DFT results

Q: What does r²SCAN give for Y3Nb2Al9 (Immm)?
A: The reflectance (λ = 450 nm) is 51 %, the reflectance (λ = 550 nm) is 52 %, the reflectance (λ = 633 nm) is 52 % and the reflectance (λ = 650 nm) is 53 %.

Task: estimate the r²SCAN result for Ru<sub>5</sub>WV<sub>2</sub> (Pbam).
Answer: DOS at the Fermi level (SOC included) 0.46 per eV per atom and E<sub>coh</sub> with spin-orbit coupling 6.07 eV atom⁻¹

Task: estimate the r2SCAN+rVV10 shifted to the HSE06 gap result for C<sub>12</sub>H<sub>7</sub>N<sub>3</sub>OS (Cc).
Answer: n<sub>∞</sub> 1.85, optical permittivity ε<sub>opt</sub> 3.42, index of refraction at 589 nm 1.92, birefringence in the long-wavelength limit 0.241, optical anisotropy Δn (589 nm) 0.274 and reciprocal dispersive power 16

Q: What does r2SCAN+rVV10 give for Li2LaBiSe4 (P2/m)?
A: The m*<sub>DOS</sub> (electrons) is 0.56 m_0, the effective conduction band density of states (300 K) is 1.1e+19 per cm³, the energy of the next conduction band above the lowest one is 0.65 eV, the hole effective mass m<sub>h</sub>* is 0.39 m_0, the valence band DOS mass is 0.47 m_0 and the effective density of states in the valence band at 300 K is 8.1e+18 per cm³.